- Sr2AuN(110) slab [P21/m], d_slab = 8.9 Å: HSE06 ionization potential 2.25 eV
- Zr6NbC7 [R-3m], Hf substituting for Zr (site 1 of 3), 1 in 18: HSE06 density of states within about 0.4 eV of the Fermi level 0.158 states/eV per atom
- Mn2CoAl [F-43m], manganese-site vanadium (next to 4 Co and 4 Mn), 1 of 16 replaced: r2SCAN+rVV10 (remark: doubtful) net spin moment of the cell 62 μB, largest spin moment on one atom 3.760 μB
- Cs3IrF6 [C2/m], (010) surface, 6.4 Å film: PBEsol surface energy 0.21 J/m2